crystal & symmetry & case & theory & remark & result & experimental value \\
\hline
MnP & Pnma, orthorhombic & - & PBEsol & - & calculated density 6.444 g/cc; mean NN distance 2.238 angstrom; lattice parameter a 5.248 angstrom; cell length b 2.899 angstrom; c 5.820 angstrom; mean Mn-site bond distance (CN = 6) 2.283 angstrom & density = 5.776 g/cm³ (X-ray), a = 5.91 Å (oP8, on the paper's own axes) \\
RuTe₂ & Pa3̄, cubic & - & r2SCAN & - & calculated density 8.861 g/cc; mean NN distance 2.667 angstrom; lattice parameter a 6.440 angstrom; mean Ru-site bond distance (CN = 6) 2.667 angstrom & density = 9.066 g/cm³ (pyrite), a = 6.403 Å (pyrite) \\
ZrS₂ & - & two-dimensional crystal, lattice parameters set to ZrSe₂ values & MACE-MPA-0 (machine-learned potential) & without LO-TO splitting & highest-frequency Γ mode without LO–TO splitting 287 cm^-1 & - \\
W₂RhCoAl₄ & R3̄m, rhombohedral & at 12 GPa & WC & - & net magnetization 0.3 Bohr magnetons per atom & - \\
FeCoNi₆ & P4/mmm, tetragonal & - & MEAM (force field) & without LO-TO splitting & highest-frequency Γ mode without LO–TO splitting 309 cm^-1 & - \\
4H-SiC & - & - & GLLB-SC & - & theoretical min. direct gap 4.729 eV & SiC (3C, F-43m): smallest direct gap = 6.0 eV (298 K) \\
Hf₂Mo₃N₅ & I4/mmm, tetragonal & - & SCAN & - & density of states N(E) averaged over approximately EF ± 0.2 eV 0.454 states/eV per atom & - \\
BeMg₃O₄ & Cm, monoclinic & - & PBE & - & me* 0.37 m_e & - \\